Computed values

| Formula | Case | Theory | Remark | ¹⁷O QCC (C_Q) [MHz] |
|---|---|---|---|---|
| InGaZnO4 quenched into the amorphous state at 3 K ps⁻¹ | O atom (bonded to 1 Ga and 3 Zn; 2.80 Å from the defect) at an O vacancy holding one H (charge -1; as H on metal; the missing O was bonded to 2 In, 1 Ga and 1 Zn; nearest metals Zn at 1.7 Å, Ga at 1.7 Å, In at 2.0 Å, In at 2.3 Å and Zn at 3.2 Å) | HSE06 on r2SCAN geometries | such values missed their lab check; a learned potential made the glass; it may ionize in a larger cell; metals trap two of the electrons, and in HSE06 such forms are almost never as stable as charge +1 | 2.78 |